DFT results

2H-MoSe2 (P63/mmc) with Nb on 12.5% of the Mo sites (2.0×10²¹ cm⁻³) (bulk layered crystal, periodic array of neutral dopants, at the undoped r2SCAN+rVV10 lattice, no spin-orbit coupling) was studied in LAK on r²SCAN+rVV10 geometries (remark: not checked against measurements), where its number of delocalised holes introduced per dopant equals 1.
Within ωB97M-V//r²SCAN+rVV10, the reaction [C4H9O3P]H* + Ru(EtCp)2 → [C4H9O3P]Ru(EtCp)* + EtCpH (Ru(EtCp)2 = bis(ethylcyclopentadienyl)ruthenium) at a full inhibitor layer of butylphosphonic acid (bound by BuPO3H2 + OH* → PC4H10O3* + H2O; 5.4 per nm²) on amorphous Al2O3 surface with an OH density of 7.2 nm⁻² (1.11 nm² supercell) (remark: not checked against measurements; an unconfirmed saddle; one patch of a glass that a learned potential made; the reference layer relaxed to a lower form; the slab has a lower form) is found to have a saddle-point energy relative to the isolated reactants of 2.98 eV and an activation energy E_a referenced to the adsorbed state of 3.83 eV.
Within rev-vdW-DF2//r²SCAN+rVV10, the reaction SiCl2(g) + CH3* → CH2(SiHCl2)* (insertion in a surface bond) at a surface Si atom at a step's edge on otherwise H-covered 4H-SiC(000-1) with bilayer steps (a neighbouring Si bears H, 2.62 nm² cell) (remark: not checked against measurements) is found to have a ΔE_ads before reaction (negative if bound) of -0.64 eV and a reaction energy relative to the separated reactants of -1.61 eV.
GaEt3 adsorbed on hydroxylated wurtzite ZnO(0001), with 5.6 bridging OH per nm² (non-dissociative adsorption, θ = 0.92 nm⁻²) was studied in r²SCAN+rVV10 (remark: the slab has an unscreened polarization field; at best metastable, as a reacted form is lower in r2SCAN+rVV10; a bond of the surface opens), where its shortest bond from adsorbate Ga to surface O equals 1.95 Å, its largest Δr(Ga–C) upon adsorption equals 0.048 Å and its largest Δr(C–H) upon adsorption equals 0.014 Å.
the gas-phase reaction ReO3F → ReO3 + F was studied in CCSD(T)//PBE0-D3(BJ), where its reaction enthalpy for bond cleavage at 298 K equals 516.2 kJ mol⁻¹.
an isolated pair of neutral S and Br atoms (lowest electronic state found, head-on collision, by centre-of-mass energy) was studied in scalar-relativistic Hartree-Fock (remark: not checked against measurements), where its distance of closest approach at 1 eV equals 1.790 Å, its distance of closest approach at 3 eV equals 1.686 Å, its distance of closest approach at 10 eV equals 1.508 Å, its distance of closest approach at 30 eV equals 1.296 Å, its distance of closest approach at 100 eV equals 1.022 Å and its distance of closest approach at 300 eV equals 0.750 Å.
Within harmonic transition-state theory on RPBE//rev-vdW-DF2, the dissociation step *Co(CH2CCH2)(CO)2 → *Co(CO)2 + *CH2CCH2 on the (0001) facet of Co is found to have a lg(k_fwd/s⁻¹) at 200 °C of 9.9, a lg(k_fwd/s⁻¹) at 300 °C of 10.5 and a lg(k_fwd/s⁻¹) at 400 °C of 10.9.
The C_{O}–N_{O} center in m-hafnium dioxide (charge +2, spin 1/2, on the O site with 3 Hf at a mean 2.08 Å and the O site with 3 Hf at a mean 2.08 Å, about C1 symmetry, nucleus: Hf with 6 O at 2.03 to 2.21 Å and 1 N at 2.37 Å, 3.5 Å from the atom with the most spin) was studied in PBEsol on HSE06 geometries, where its Voronoi spin population of the atom equals 0.023 electrons.
A Zn_{Si} center in elemental silicon-I (most stable geometry for each charge state) was studied in HSE06, where its CTL (-1/-2) referenced to the valence band edge, cell volume changed hydrostatically by -1.5% equals 0.645 eV, its CTL (-1/-2) referenced to the valence band edge, cell volume changed hydrostatically by +1.5% equals 0.655 eV, its E_v-referenced -1/-2 charge-state transition energy at -2% biaxial strain in the (001) plane, most favourable orientation equals 0.626 eV, its E_v-referenced -1/-2 charge-state transition energy at +2% biaxial strain in the (001) plane, most favourable orientation equals 0.563 eV, its CTL (-1/-2) from the valence band edge at -1% strain, [110] uniaxial loading, most favourable orientation equals 0.626 eV and its CTL (-1/-2) from the valence band edge at +1% strain, [110] uniaxial loading, most favourable orientation equals 0.638 eV.
Within r2SCAN, TaN (P-6m2) (WC-type structure, under a constant hydrostatic pressure of 4 GPa, in shear on (0001) along [1-100], other stresses relaxed, stress and strain counted from the hydrostatic state) is found to have a Ta-N bond length (most elongated bond of this type) under a shear strain of 0% of 2.218 Å, a Ta-N bond length (most elongated bond of this type) under a shear strain of 1.4% of 2.234 Å, a Ta-N bond length (most elongated bond of this type) under a shear strain of 3.5% of 2.259 Å, a Ta-N bond length (most elongated bond of this type) under a shear strain of 7% of 2.308 Å, a Ta-N bond length (most elongated bond of this type) under a shear strain of 10.5% of 2.372 Å and a Ta-N bond length (most elongated bond of this type) under a shear strain of 14% of 2.461 Å.
SrTiO3 with the perovskite structure ((001) film clamped to the lattice of SrNbO3, space group Ima2, pseudocubic axes a ≤ b) was studied in r²SCAN+rVV10 (remark: this method missed its lab check; the cell is polar, so this may be a frozen ferroelectric's response; r2SCAN+rVV10 missed a lab check of how strain shifts anatase's soft mode; omits the quantum motion that keeps real SrTiO3 non-polar), where its soft-mode frequency (E ∥ a) equals 69 cm-1, its soft phonon frequency for polarization along b equals 69 cm-1, its soft-mode frequency along the c axis equals 151 cm-1, its relative contribution of the soft mode to the lattice dielectric constant along a equals 0.20, its b-axis soft-mode contribution normalized to the b-axis ionic dielectric constant equals 0.20 and its soft-mode fraction of the ionic dielectric constant along c equals 0.27.
Within PBEsol + Boltzmann transport, fluorite-type nickel disilicide (remark: the same calculation in r2SCAN missed its lab check) is found to have a phonon-limited electron mean free path at 295 K, calculated as ρλ divided by the phonon-limited resistivity of 11.9 nm and a current-weighted electron MFP at 295 K of 13.7 nm.
the RuAl(110) slab with one Si atom substituted at the Ru site 4.2 Å below its Al/Ru-terminated surface was studied in rev-vdW-DF2 (remark: this method missed its lab check on pure metals), where its substitution energy of Si for Ru relative to bulk Si and bulk Ru equals 0.76 eV.
Within r²SCAN + a Boltzmann size-effect model, D023 zirconium trialuminide (I4/mmm) ((001)-oriented top face, current direction [100], single-crystalline, specularity p = 0, D0_23 (Al3Zr-type) structure) (remark: not checked against measurements; its bulk resistivity comes from a calculation that missed its lab check) is found to have a thin-film resistivity at 295 K and 5 nm thickness of 17.8 micro-ohm cm, a thin-film resistivity at 295 K and 10 nm thickness of 13.8 micro-ohm cm and a thin-film resistivity at 295 K and 20 nm thickness of 11.3 micro-ohm cm.
Within transition-state theory on optB88-vdW//r²SCAN+rVV10, the reaction Hf(NMe2)4 → C8H23HfN4* + H* (by C-H scission; Hf(NMe2)4 = tetrakis(dimethylamido)hafnium) at a full inhibitor layer of aniline (bound by aniline → C6H6N* + ½ H2; 2.6 per nm²), less one molecule per cell, on clean (110) surface of molybdenum (10 Pa gas pressure, 1.54 nm² cell) (remark: not checked against measurements; with estimated vibrations) is found to have an activation energy of the reaction from the adsorbed state, from the local Arrhenius slope at 250 °C of 0.40 eV, a log10(k/s⁻¹) from the adsorbed state at 250 °C of 5.3, a log10(k_rev/s⁻¹) at 250 °C of 1.7 and a log10 of the fraction of impinging molecules that react at 250 °C of -3.8.
An O atom (bonded to 2 In and 1 Ga; 3.42 Å from the defect) at an O vacancy (charge 0; the missing O was bonded to 1 In and 3 Zn; nearest metals In at 1.7 Å, Zn at 2.0 Å, Zn at 2.3 Å, Zn at 2.5 Å and Zn at 3.4 Å) in a-In–Ga–Zn–O with cation ratio In:Ga:Zn = 3:1:2 was studied in HSE06 on r²SCAN geometries (remark: such values missed their lab check; a learned potential made the glass; it may ionize in a larger cell), where its ¹⁷O QCC (C_Q) equals 5.58 MHz.
interstitial Cl in amorphous Ga-Zn-O with an Ga/Zn atomic ratio of 2/1 (charge -1, as a chloride ion, with Cl bonded to Ga at 2.26 Å, Zn at 2.55 Å) was studied in r2SCAN (remark: a learned potential made the glass), where its highest harmonic vibrational frequency of the defect atoms (host fixed) equals 290 cm-1 and its net Bader charge of that chlorine atom equals -0.66 e.
The C_{Si}–O_{i} center in α-quartz silicon(IV) oxide (P3221) (charge +1, C1 symmetry, local vibrational mode: the highest of 2) was studied in r2SCAN, where its fractional contribution of the defect's carbon atom to the kinetic energy of the mode equals 0.67, its fraction of the mode's kinetic energy on one O atom 1.28 Å from the defect C atom equals 0.22, its fraction of the mode's kinetic energy on one O atom 1.29 Å from the defect C atom equals 0.06 and its tilt of the defect C atom's oscillation direction away from the c-axis equals 43 degrees.
An O atom (bonded to 1 In and 2 Ga; 3.00 Å from the defect) at an O vacancy (charge +2; the missing O was bonded to 2 In and 1 Ga; nearest metals Ga at 1.9 Å, In at 2.4 Å, In at 2.6 Å, Ga at 3.5 Å and Ga at 3.5 Å) in amorphous InGaZnO4 (cooled at 270 K/ps) was studied in HSE06 on r²SCAN geometries (remark: such values missed their lab check; a learned potential made the glass), where its ¹⁷O QCC (C_Q) equals 6.53 MHz.
the transition state for diffusion of O into the Al/Ir-terminated IrAl(110) surface (2.0 O atoms/nm², between its most stable site up to 2.15 Å deep and that 2.15 to 4.3 Å deep) was studied in rev-vdW-DF2 (remark: a whole plane shifted sideways, so it may depend on the slab's size), where its z(O) − z(top atoms of clean surface) equals -3.02 Å, its shortest d(O–Al) equals 1.77 Å, its shortest d(O–Ir) equals 2.08 Å and its O Bader charge equals -1.39 e.
an As dangling bond (backed by two Ga and one As) with added H near the interface of Al2O3 on As-terminated GaAs(001) (1.2 Å from interface 2 on the GaAs side, bottom As-terminated GaAs(001) surface in contact with Al2O3) was studied in HSE06 (remark: one site in one model; shallow levels aren't counted; a lower structure may be missing), where its stable charge from the valence band maximum to the conduction band minimum of GaAs equals 0.00 e.
a supported cluster of 4 gold atoms on bare β-Mo2N(001) (unreacted with the surface) was studied in PBEsol (remark: the same calculation in r2SCAN+rVV10 missed its lab check), where its energy of the heaped or upright form less the flat-lying form equals 1.59 eV.
A free-standing 0.64 nm diameter [100] nanowire of Rh (Fm-3m) (9 atoms per repeat) was studied in r2SCAN (remark: not checked against measurements; magnetic here, unlike the bulk, perhaps spuriously), where its E − E_bulk per atom at 0 K equals 1.516 eV per atom and its excess energy normalized by the nominal surface area at 0 K equals 2.84 J m-2.
the gas-phase reaction CoI2 → Co + I2 was studied in optB88-vdW//PBE0-D3(BJ) (remark: not checked against measurements; spin-orbit coupling is treated only roughly), where its enthalpy of reaction at 298 K equals 385.9 kJ mol⁻¹.
A Ca_{Ga} center in alpha-gallium mononitride (1×10²⁰ cm⁻³ of defects in the -1 charge state, neglecting phonon-carrier scattering) was studied in r²SCAN + T-matrix and Boltzmann transport (remark: this method missed its lab check on dopants that give free carriers; the defect's scattering is probably a little low), where its ⟨τ_ph-def⁻¹⟩ at 1 THz equals 0.17 ns⁻¹, its ⟨τ_ph-def⁻¹⟩ at 1.5 THz equals 0.87 ns⁻¹, its ⟨τ_ph-def⁻¹⟩ at 2 THz equals 3.0 ns⁻¹, its ⟨τ_ph-def⁻¹⟩ at 3 THz equals 24 ns⁻¹, its ⟨τ_ph-def⁻¹⟩ at 4 THz equals 79 ns⁻¹ and its ⟨τ_ph-def⁻¹⟩ at 6 THz equals 20 ns⁻¹.
Within RPBE//rev-vdW-DF2, the elementary step *Ir(acac)2 → *Ir(acac) + *acac on the Ir(111) facet (acac: acetylacetonate) (remark: this method puts whole depositions too far uphill) is found to have a reaction energy E_rxn, non-interacting separate adsorbates of -0.38 eV.
Within rev-vdW-DF2, single K atom on freestanding 1H-NbS2 monolayer with an S divacancy formed by removing the top and bottom S atoms of one column (initial adsorption site, periodic layer of 46 atoms per supercell) is found to have a Φ (atom side) of 4.93 eV.
Ge on the Al site at the 180° domain boundary on the (11-20) plane in wurtzite AlN (armchair inversion domain boundary, charge state +1, one defect per 107 Å² of wall area) was studied in r²SCAN+rVV10 (remark: not checked against measurements; uncorrected for its images' field, which can attract the wall), where its binding energy between defect and domain wall, E_b > 0 for attraction equals -0.012 eV and its absolute energy difference between the two domains equals 0.000 eV.
the surface reaction acac(ads) → CH3C(O)CHC(CH2)O(ads) + H(ads) on Ru(10-11) (acac: acetylacetonate) was studied in optB88-vdW//rev-vdW-DF2 (remark: the same calculation in rev-vdW-DF2 missed its lab check), where its activation energy from the adsorbed reactant equals 0.17 eV.
the reaction SiH3OCH(CH2N(CH3)2)(CH3)* → SiH2OCH(CH2N(CH3)2)(CH3)* + H* on Ni-terminated δ-Ni2Si(100) (axes b < a < c) was studied in RPBE//rev-vdW-DF2 (remark: not checked against measurements), where its reaction energy E_rxn, non-interacting separate adsorbates equals -0.01 eV.
the gas-phase reaction Ir(allyl)(CO)2 + NH3 → Ir(NH2)(CO)2 + propene was studied in ωB97M-V//PBE0-D3(BJ) (remark: not checked against measurements; the saddle lies below the separated products; the barrier from the reactants' complex may be much higher), where its enthalpy of activation, ΔH‡, at T = 298 K for a single step, with separated reactants as the zero of enthalpy equals 68.9 kJ mol⁻¹, its Δ‡G (one step, 298 K, 1 bar, from separated reactants) equals 113 kJ mol⁻¹, its Δ‡G (one step, 500 K, 1 bar, from separated reactants) equals 145 kJ mol⁻¹ and its Δ‡G (one step, 700 K, 1 bar, from separated reactants) equals 175 kJ mol⁻¹.
Within r2SCAN, an O atom (bonded to 3 In at 2.01 to 2.14 Å) in amorphous In-Ga-Zn oxide (In:Ga:Zn = 10:1:1) (defect-free, quenched sample 4) (remark: such values missed their lab check; a learned potential made the glass) is found to have a ¹⁷O QCC (C_Q) of 3.79 MHz and an EFG asymmetry parameter η of 0.35.